Calculations on Zn5S2SeTe2 [Cm] (-2% biaxial strain in the (001) plane) with DFT-LDA yield a calculated band gap of 0.91 eV. Calculations on tetragonal intermetallic Sc3RuAg2 [#123] (-1% [001] uniaxial strain) with WC yield a calculated band gap of 0.00 eV. With GW (G0W0 from r²SCAN), we obtain for tetragonal cesium silver bromide Cs2AgBr [#123] (keeping the Cs2AgI lattice) a calculated band gap of 2.14 eV. With TM, we obtain for orthorhombic scandium indium cadmium selenide ScInCdSe3 [#63] a calculated band gap of 1.03 eV. With DFT (PBEsol), we obtain for tetragonal ordered Cd0.2Hg0.8S0.2Se0.8 [#119] a calculated band gap of 0.00 eV. Calculations on VCoGe [P63/mmc] (-0.8% biaxial strain in the (0001) plane) with HSE06 hybrid DFT yield a calculated band gap of 0.00 eV. Calculations on trigonal niobium tungsten carbide Nb5WC3 [#156] with HSE06 hybrid DFT yield a calculated band gap of 0.00 eV. With HSE06 hybrid DFT, we obtain for In2AlN3 [P-3m1] (-2.4% biaxial strain in the (0001) plane, other dimensions held) a calculated band gap of 2.60 eV. With HISS, we obtain for rhombohedral ordered Mg0.5Hg0.5S0.75Se0.25 [#160] ((11-20) plane strained biaxially by -2%) a calculated band gap of 1.47 eV. Calculations on trigonal intermetallic Zn3Ga2 [#164] with r2SCAN meta-GGA yield a calculated band gap of 0.00 eV. Calculations on tetragonal ordered Mo0.75W0.25O3 [#75] with r2SCAN meta-GGA yield a calculated band gap of 0.90 eV. With HSE03, we obtain for BaGeSb [P-6m2] a calculated band gap of 0.00 eV. With HSE06 hybrid DFT, we obtain for tetragonal zirconium monosulfide [#129] ((110) plane strained biaxially by +1.6%) a calculated band gap of 0.00 eV. Experiment gives unstrained ZrS (NaCl type, Fm-3m) a band gap of 0 eV (a metal, no gap). With HSE06 hybrid DFT, we obtain for orthorhombic NaHO [#36] a calculated band gap of 5.31 eV. With HSE06 hybrid DFT, we obtain for orthorhombic ordered Mg0.25Zn0.75F2 [#71] a calculated band gap of 6.70 eV. Calculations on orthorhombic C5Si3 [#38] with TASK yield a calculated band gap of 0.00 eV. Calculations on NaIBr2 [C2/m] with r²SCANh yield a calculated band gap of 2.09 eV. Calculations on orthorhombic intermetallic NbAuAl [#63] with HSE06 hybrid DFT yield a calculated band gap of 0.00 eV. Calculations on Mg2Al2S2Se3 [P-3m1] with DD-RSH-CAM yield a calculated band gap of 2.94 eV. Calculations on trigonal GeZr2S3Se3 [#156] ((10-10) plane strained biaxially by +0.75%) with HISS yield a calculated band gap of 0.80 eV. With HSE06 hybrid DFT, we obtain for trigonal hafnium tantalum nitride Hf2Ta3N4 [#164] (keeping the Hf2Zr3N4 lattice) a calculated band gap of 0.00 eV. Calculations on cubic ordered Al0.25In0.75N [#215] with HISS yield a calculated band gap of 2.36 eV. Calculations on tetragonal Li6S2Se [#139] with HSE06 hybrid DFT yield a calculated band gap of 4.06 eV. Calculations on fluorite-type platinum dialuminide [#225] (-3.6% strain along [001], no Poisson relaxation) with HSE12s yield a calculated band gap of 0.00 eV. As measured, unstrained PtAl2 (Fm-3m) has a band gap of 0 eV (a metal, no gap).